Simulation summary

r2SCAN predicts that a Σ9(114) grain boundary in Cu has a boundary energy γ of 0.732 J/m^2, a GB expansion e$_{GB}$ of 0.153 Å and a resistance-area product of 0.1112 fΩ m².
PET-MAD (a learned potential, grain ang: 18) gives the second configuration of the Mo Σ5(100) twist GB a boundary energy γ of 2.27 J/m^2 and a GB expansion e$_{GB}$ of 0.264 Å.
PET-MAD (a learned potential, grain ang: 20, relaxed ang: 12) predicts that the Ru (11$\bar{2}$1) grain boundary has a boundary energy γ of 0.668 J/m^2 and a GB expansion e$_{GB}$ of 0.0371 Å.